Computed values

Task: estimate the GGA-PBE result for Tl2WCl6 (thallium tungsten chloride) [Fm-3m, cubic].
Answer: density of states within about 0.2 eV of the Fermi level 1.210 states/eV per atom

Q: What does GGA-PBE give for the (11-20) facet of Ti-Ga compound Ti2Ga [P63/mmc, hexagonal] (9.0 Å thick layer)?
A: The density of states within about 0.2 eV of the Fermi level is 1.365 states/eV per atom.

Q: What does GGA-PBE give for a (110)-oriented film of Ta-Nb-Tc compound TaNbTc2 (t ≈ 9 Å, outermost Ta atoms replaced with Zr)?
A: The density of states within about 0.2 eV of the Fermi level is 0.943 states/eV per atom.

Task: estimate the RPBE result for the (110) facet of Co-Pd-Ni compound CoPd2Ni [Pmm2, orthorhombic] (6.4 Å thick layer).
Answer: density of states within about 0.2 eV of the Fermi level 1.305 states/eV per atom, spin polarisation near the Fermi level -71.58 % and largest spin moment on one atom 2.026 μB

Task: estimate the DFT-LDA result for the (001) Pt2Mo-type VNi2 surface [Immm, orthorhombic] (14.8 Å thick layer).
Answer: density of states within about 0.2 eV of the Fermi level 1.044 states/eV per atom

Task: estimate the DFT-LDA result for TiGeSi [F222].
Answer: density of states within about 0.2 eV of the Fermi level 0.368 states/eV per atom

Task: estimate the r²SCAN result for the Na-Hg compound NaHg [Cmcm, orthorhombic].
Answer: density of states within about 0.2 eV of the Fermi level 0.385 states/eV per atom

Task: estimate the DFT-LDA result for 3R-niobium diselenide [R3m, rhombohedral].
Answer: density of states within about 0.2 eV of the Fermi level 0.892 states/eV per atom and mean Fermi velocity 2.574 10⁵ m/s

Q: What does GGA-PBEsol give for bcc chromium?
A: The density of states within about 0.2 eV of the Fermi level is 0.685 states/eV per atom and the mean Fermi velocity is 5.360 10⁵ m/s.

Task: estimate the GGA-PBEsol result for Ti2CN [Pmmn, orthorhombic].
Answer: density of states within about 0.2 eV of the Fermi level 0.286 states/eV per atom

Task: estimate the GGA-PBEsol result for a (110)-oriented film of hafnium carbide (HfC) (t ≈ 14 Å, outermost Hf atoms replaced with Nb) (remark: doubtful).
Answer: density of states within about 0.2 eV of the Fermi level 0.330 states/eV per atom

Task: estimate the GGA-PBEsol result for the (110) Pd2GeSi surface [P4/mmm, tetragonal] (8.6 Å thick layer) (remark: doubtful).
Answer: density of states within about 0.2 eV of the Fermi level 0.398 states/eV per atom

Task: estimate the r2SCAN+D3(BJ) result for the (10-10) facet of WMoN2 (tungsten molybdenum nitride) [P-3m1, trigonal] (4.9 Å thick layer) (remark: doubtful).
Answer: density of states within about 0.2 eV of the Fermi level 0.360 states/eV per atom

Task: estimate the optB88-vdW result for the (11-20) facet of Ni-Fe compound NiFe [P-6m2, hexagonal] (7.4 Å thick layer) (remark: doubtful).
Answer: density of states within about 0.2 eV of the Fermi level 1.043 states/eV per atom and spin polarisation near the Fermi level -68.88 %

Task: estimate the GGA-PBE result for Nb3B2 (niobium boride) [P4/mbm, tetragonal].
Answer: density of states within about 0.2 eV of the Fermi level 0.293 states/eV per atom

Task: estimate the GGA-PBEsol result for a sheet of HfTiS2Se2 [P2/m] (1 layer) (remark: doubtful).
Answer: density of states within about 0.2 eV of the Fermi level 0.116 states/eV per atom

Task: estimate the r2SCAN+D4 result for cerium monosulfide (CeS) [Fm-3m, cubic] (remark: doubtful).
Answer: density of states within about 0.2 eV of the Fermi level 1.576 states/eV per atom

Q: What does GGA-PBEsol give for the (010) facet of Mn-Fe compound Mn2Fe3 [Fmmm, orthorhombic] (3.9 Å thick layer) (remark: doubtful)?
A: The density of states within about 0.2 eV of the Fermi level is 1.024 states/eV per atom, the spin polarisation near the Fermi level is -12.81 % and the largest spin moment on one atom is 2.610 μB.

Q: What does GGA-PBEsol give for the (100) FeB-type hafnium monosilicide surface (10.2 Å thick layer)?
A: The density of states within about 0.2 eV of the Fermi level is 0.546 states/eV per atom.

Q: What does r²SCAN give for the (11-20) facet of HfNbW2C3 (hafnium niobium tungsten carbide) [R3m, rhombohedral] (4.7 Å thick layer)?
A: The density of states within about 0.2 eV of the Fermi level is 0.510 states/eV per atom.

Q: What does r²SCAN give for the (010) facet of MnCoP (manganese cobalt phosphide) [Pnma, orthorhombic] (3.4 Å thick layer)?
A: The density of states within about 0.2 eV of the Fermi level is 0.740 states/eV per atom, the spin polarisation near the Fermi level is -8.96 % and the largest spin moment on one atom is 3.562 μB.

Task: estimate the GGA-PBE result for the (110) facet of TiNbSi4 (titanium niobium silicide) [F222, orthorhombic] (6.2 Å thick layer).
Answer: density of states within about 0.2 eV of the Fermi level 0.594 states/eV per atom

Q: What does WC give for a (001)-oriented film of rhodium germanide (RhGe) (t ≈ 10 Å, outermost Ge atoms replaced with As)?
A: The density of states within about 0.2 eV of the Fermi level is 0.535 states/eV per atom.

Q: What does r2SCAN+D3(BJ) give for an isolated sheet of 2H-tantalum disulfide [P63/mmc, hexagonal] (3 layers thick)?
A: The density of states within about 0.2 eV of the Fermi level is 0.760 states/eV per atom.